Computed values

tetragonal Li8Pb5 (space group I4/mmm, tetragonal) by DFT-PBE → formation energy -0.29 eV per atom
orthorhombic Ag2ZnBr3Cl (space group Pmn21, orthorhombic) by r2SCAN+rVV10 → formation energy -0.73 eV per atom
full-Heusler ScAu2Al by DFT-PBEsol → logarithmic mean energy of the phonons that couple 4.9 meV, London penetration depth without defects 48 nm, coherence length without defects 87 nm, spread of the superconducting gap over the Fermi surface 47 %, product of λ and the phonons' mean square energy 118 meV²
tetragonal BaPt2Bi2 (space group P4/nmm, tetragonal), element: Pt by DFT-r2SCAN → mean screening shift of Pt 4f7/2 0.68 eV
rhombohedral KClF2 (space group R-3m, rhombohedral) by DFT-HSE06 → formation energy -1.65 eV per atom
monoclinic Si2P6O3F2 (space group P2, monoclinic) by r2SCAN+rVV10 → volume 20.3 Å³ per atom
tetragonal BaCu2SeS (space group I4mm, tetragonal) by r2SCAN, at 300 K with vibrations → volume at 300 K with vibrations by r2SCAN 20.78 Å³ per atom
A15 Ta3Sb by DFT-r2SCAN → phonon-limited resistivity at 300 K 63.5 μΩ cm
triclinic SrTh(PO4)2 (space group P-1, triclinic) by DFT-r2SCAN → bulk modulus 121 GPa
Sr2AlSi2 (space group I4/mmm) by DFT-PBEsol → formation energy 0.01 eV per atom
tetragonal NbMo2 (space group I4/mmm, tetragonal) by phonons alone in r2SCAN, at 300 K → mean free path of electrons at 300 K in r2SCAN 20.3 nm
tetragonal K3Ba2Bi3 (space group I-42m, tetragonal) by DFT-HSE06 → calculated least direct gap 0.59 eV
hexagonal CaGaAl (space group P-6m2, hexagonal), wavelength: 300, thickness: 10 by DFT-PBEsol → least plasma energy over polarisations 4.95 eV, ratio of the second-greatest to the greatest of the three principal plasma energies 0.72, reflectance at 300 nm 60 %, plasmonic quality −ε1/ε2 at 300 nm 0.99, lightness L* 83, redness a* 0.00
monoclinic CaHSeI (space group C2/m, monoclinic) by r2SCAN+rVV10 → density 3.55 g/cm³, cohesive energy 3.42 eV/atom
monoclinic vanadium antimonate (space group C2/c, monoclinic) by r2SCAN+rVV10 → density 5.12 g/cm³, energy above competing phases 87 meV/atom, cohesive energy 5.24 eV/atom; vs measured: VSbO4 (P42/mnm): density = 5980 kg/m³
monoclinic Al2GeSiS2 (space group P21/m, monoclinic) by a calculation of effective masses (r2SCAN on HSE06's structure, without spin-orbit coupling) → mean mass of the heavier carrier in r2SCAN 0.69 mₑ
Hf3Se2S7 (space group P-1) by HSE06+D3 → calculated band gap 1.38 eV
MnCr2Se4 (space group C2/m) by r2SCAN, averaged at 300 K → mean hole mass 0.77 mₑ
hexagonal ZnAl (space group P63/mmc, hexagonal) by DFT-r2SCAN → width of the hyperbolic range of photon energy 0.00 eV, chroma C* 1, lightness L* 96, redness a* -1, yellowness b* 1, least plasma energy over polarisations 9.02 eV
cubic CaMgCd2 (space group Fm-3m, cubic) by DFT-PBEsol → resistivity at 300 K of a square wire 8 nm wide 24.7 μΩ cm
Sc2Ge2O7 (space group I-42d) by DFT-r2SCAN → static dielectric constant 27.9
rhombohedral Li3TlTiSe4 (space group R3m, rhombohedral) by DFT-r2SCAN → volume 27.1 Å³ per atom
tetragonal Tl2MgCl4 (space group I4/mmm, tetragonal) by DFT-r2SCAN → electronic permittivity by r2SCAN 3.59
hexagonal Nb3Re3Si2B (space group P-62m, hexagonal) by DFT-r2SCAN → volume 14.0 Å³ per atom
BaO (space group P4/nmm) by DFT-r2SCAN → electron effective mass 0.48 electron masses; vs measured: BaO (phase not stated): electron mass = 0.86 m_e (500 to 700 K, polaron, Hall mobility)
InGeP (space group P3m1) by DFT-r2SCAN → density 4.88 g/cm³, energy above competing phases 32 meV/atom, cohesive energy 3.44 eV/atom
cubic LiSnSb (space group F-43m, cubic) by DFT (LDA) → volume 22.6 Å³ per atom
In4Sn (space group R-3m) by DFT-r2SCAN → volume 26.8 Å³ per atom
cubic divanadium hydride (space group Pn-3m, cubic) by DFT-r2SCAN → magnetic moment 0.00 μB per atom
tetragonal ThCu2Ge2 (space group I4/mmm, tetragonal) by DFT-r2SCAN → density 9.55 g/cm³, energy above competing phases -48 meV/atom, cohesive energy 4.81 eV/atom, states at Fermi level 0.31 per eV per atom
hexagonal Sr2AlSiC6 (space group P-6m2, hexagonal) by DFT-PBEsol → formation energy -0.23 eV per atom
tetragonal RaPd2As2 (space group P4/mmm, tetragonal) by DFT-r2SCAN → volume 23.3 Å³ per atom